First-principles data

Q: What does r²SCAN on HSE06 geometries give for a strontium substitutional on hafnium complexed with a tantalum substitutional on hafnium in monoclinic hafnium oxide (charge 0, spin 1/2, about C1 symmetry, nucleus: O with 1 O at 2.08 Å and 4 Hf at 2.19 to 2.46 Å, 2.08 Å from the atom with the most spin)?
A: The eQV_zz/h at the ¹⁷O nucleus is -6.13 MHz and the spin density integrated over the atom's Voronoi cell is 0.413 electrons.

Q: What does r²SCAN on HSE06 geometries give for a carbon substitutional on oxygen complexed with a silicon substitutional on zirconium in monoclinic zirconia in #14 (charge +3, spin 1/2, on the O site with 3 Zr at a mean 2.09 Å, about C1 symmetry, nucleus: O with 1 Si at 1.74 Å and 3 Zr at 2.21 to 2.46 Å, 2.63 Å from the atom with the most spin)?
A: The eQV_zz/h at the ¹⁷O nucleus is -2.57 MHz and the spin density integrated over the atom's Voronoi cell is 0.018 electrons.

Q: What does r²SCAN on HSE06 geometries give for a zinc substitutional on aluminum complexed with hydrogen at an interstitial site in sapphire (alumina) (charge -1, spin 1/2, about C3 symmetry, nucleus: O with 4 Al at 1.82 to 2.03 Å, 4.27 Å from the atom with the most spin, mean of 3 alike) (remark: this charge is never the stable one)?
A: The eQV_zz/h at the ¹⁷O nucleus is 2.10 MHz and the spin density integrated over the atom's Voronoi cell is 0.003 electrons.